Computed values

We ran PBEsol on the band of the symmetric C-H stretch of CH2 bonded to two C (mixed with the symmetric C-H stretch of CH2 bonded to C and Si; one mode per cell) at the reacting site after the step Si-H* + Si(nPr)Cl3 → Si-Si(nPr)Cl2* + HCl on H-saturated Si(100)-2×1 (two H per dimer, one on each Si) (simulation cell of 1.2 nm²) (remark: not checked against measurements; the product may have lower forms) and found that its IR intensity per cell with the field normal to the surface is 3.9 km/mol. When the band of the antisymmetric Si-O stretch of O bonded to C and Si (mixed with the skeletal bend at Si bonded to C and three O; one mode per cell) at the reacting site after the step O-H* + Si(nPr)(OMe)3 → O-Si(nPr)(OMe)2* + MeOH on SiO2(101) (α-cristobalite, 4.9 single silanols/nm²) (simulation cell of 1.6 nm²) is calculated with r2SCAN+rVV10 (remark: not checked against measurements; the product may have lower forms), the IR intensity per cell with the field normal to the surface is 0.6 km/mol.